| Compound | Symmetry | Theory | Result |
|---|---|---|---|
| SrMg2I6 | C2/m | r2SCAN+rVV10 | hole mass (at 15° from [10−1]) 0.54 m_e; hole mass (along b) 2.6 m_e; hole mass (at 24° from [101]) 4.2 m_e |
| CdB12H12 | Cc, monoclinic | DFT-HSE06 | calculated least direct gap 4.76 eV; calculated band gap with spin-orbit coupling 4.62 eV |